Computed values

monoclinic ZrO2 in P21/c, La on Zr's site next to La on Zr's site, charge -1, spin 1/2, about C1 symmetry, nucleus: Zr with 7 O at 2.07 to 2.20 Å, 2.18 Å from the atom with the most spin by hybrid DFT (HSE06) (remark: this charge is never the stable one; the isotropic part is numerically unsure by about 3 MHz; the isotropic part lacks core polarization) => a_iso(⁹¹Zr) 11.3 MHz
ordered Hf0.5Zr0.5O2 in Pc, Si–O defect pair (Si_Hf–O_i), polar orthorhombic phase, Hf and Zr in alternate (001) planes, charge +1, spin 1/2, about C1 symmetry, nucleus: Zr with 7 O at 2.03 to 2.31 Å, 2.91 Å from the atom with the most spin by hybrid DFT (HSE06) (remark: this charge is never the stable one; the isotropic part is numerically unsure by about 3 MHz; the isotropic part lacks core polarization) => a_iso(⁹¹Zr) -2.51 MHz